{"compound": "GaP", "system": "Sn_Ga defect", "method": "DFT (r2SCAN)", "remark": "this charge state isn't settled", "nearest-neighbour Sn–P distance, charge state 0 [angstrom]": 2.52, "off-centre displacement of the Sn atom at charge 0 [angstrom]": 0.21}
{"compound": "zinc-blende AlP", "space_group": "F-43m", "system": "Sn on Al's site", "method": "DD-RSH-CAM", "nearest-neighbour Sn–P distance, charge state +1 [angstrom]": 2.49, "off-centre displacement of the Sn atom at charge +1 [angstrom]": 0.03}